Simulation summary

wurtzite aluminium nitride, complex of a substitutional C impurity at the N site and a substitutional Si impurity at the Al site (C_N–Si_Al), charge state 0, Cs symmetry by PBEsol at r²SCAN's lattice → Si-C bond distance at the defect site 1.784 Å